Calculated properties

At the rev-vdW-DF2 level, SiH₃N(CH₃)₂/CoSi₂(111) (Si-terminated) shows a shortest bond from adsorbate N to surface Si of 2.06 Å, a C-N bond length within the adsorbate of 1.49 Å, a N-Si bond length within the adsorbate of 1.83 Å and a longest Si-H bond length within the adsorbate of 1.50 Å.

At the rev-vdW-DF2 level, CH₃N/Mo₃Si(110) (Si-terminated) shows a shortest bond from adsorbate N to surface Si of 1.77 Å, a shortest bond from adsorbate N to surface Mo of 2.15 Å, a C-H bond length within the adsorbate of 1.10 Å and a C-N bond length within the adsorbate of 1.46 Å.

According to r2SCAN+rVV10, (3-aminopropyl)triethoxysilane adsorbed on dried amorphous SiO2, with strained, exposed Si and 1.4 free OH per nm² (associative (non-dissociative) adsorption at 0.69 nm⁻²) (remark: one small patch, and a learned potential made the glass; the surface is metastable, as it has a lower form) has a shortest bond from adsorbate N to surface Si of 1.89 Å, a shortest hydrogen bond (O-H···O, from the surface's H to the acceptor) of 1.79 Å, a largest change in C-N bond length on adsorption of 0.029 Å, a largest change in C-O bond length on adsorption of 0.026 Å and a largest change in N-H bond length on adsorption of 0.015 Å.

At the r2SCAN+rVV10 level, SiH3(NMe2) adsorbed on bare Si0.5Ge0.5(100), with buckled dimers (p(2×2)) (associative (non-dissociative) adsorption at 0.82 nm⁻²) (remark: one random arrangement of the alloy; at best metastable, as a reacted form is lower in r2SCAN+rVV10) shows a shortest bond from adsorbate N to surface Si of 1.96 Å, a largest change in Si-N bond length on adsorption of 0.134 Å, a largest change in C-N bond length on adsorption of 0.041 Å and a largest change in Si-H bond length on adsorption of -0.015 Å.

According to rev-vdW-DF2, SiH3N(CH3)2 adsorbed on Si-terminated IrSi(011) (axes b < a < c) precovered with 3.8 PF3 per nm² (1.57 nm² surface supercell) has a shortest bond from adsorbate N to surface Si of 2.08 Å, a C-N bond length within the adsorbate of 1.50 Å, a N-Si bond length within the adsorbate of 1.85 Å and a longest Si-H bond length within the adsorbate of 1.49 Å.

According to rev-vdW-DF2, SiCl2N(C(CH3)(NCH(CH3)2))(CH(CH3)2) adsorbed on Si-terminated NiSi2(111) has a shortest bond from adsorbate N to surface Si of 2.01 Å, a shortest bond from adsorbate Si to surface Si of 2.32 Å, a longest C-C bond length within the adsorbate of 1.54 Å, a longest C-N bond length within the adsorbate of 1.52 Å, a N-Si bond length within the adsorbate of 1.79 Å and a longest Si-Cl bond length within the adsorbate of 2.10 Å.

At the rev-vdW-DF2 level, SiF2N(CH3)2 adsorbed on Si-terminated PtSi(011) (axes b < a < c) shows a shortest bond from adsorbate N to surface Si of 1.93 Å, a shortest bond from adsorbate Si to surface Pt of 2.34 Å, a shortest bond from adsorbate Si to surface Si of 2.82 Å, a longest C-N bond length within the adsorbate of 1.50 Å, a N-Si bond length within the adsorbate of 1.91 Å and a Si-F bond length within the adsorbate of 1.61 Å.

According to rev-vdW-DF2, CH₃NH* on the Ni-terminated δ-Ni₂Si(100) surface (axes b < a < c) has a shortest bond from adsorbate N to surface Si of 1.84 Å, a shortest bond from adsorbate N to surface Ni of 1.99 Å, a C-H bond length within the adsorbate of 1.10 Å, a C-N bond length within the adsorbate of 1.48 Å and a N-H bond length within the adsorbate of 1.03 Å.

According to rev-vdW-DF2, CH3NH adsorbed on Si-terminated TiSi(210) (axes b < c < a) has a shortest bond from adsorbate N to surface Si of 1.88 Å, a shortest bond from adsorbate N to surface Ti of 2.17 Å, a C-H bond length within the adsorbate of 1.10 Å, a C-N bond length within the adsorbate of 1.48 Å and a N-H bond length within the adsorbate of 1.03 Å.

At the rev-vdW-DF2 level, CH3NCH2CHN(CH3)CH3 adsorbed on Ni/Si-terminated NiSi(111) shows a shortest bond from adsorbate N to surface Si of 1.75 Å, a shortest bond from adsorbate C to surface Si of 1.98 Å, a longest C-N bond length within the adsorbate of 1.53 Å and a C-C bond length within the adsorbate of 1.52 Å.

At the r2SCAN+rVV10 level, the NH₃/β-Si₃N₄(10-10) adsorption system, bare surface (associative (non-dissociative) adsorption at 0.76 nm⁻²) shows a shortest bond from adsorbate N to surface Si of 1.90 Å and a largest change in N-H bond length on adsorption of 0.007 Å.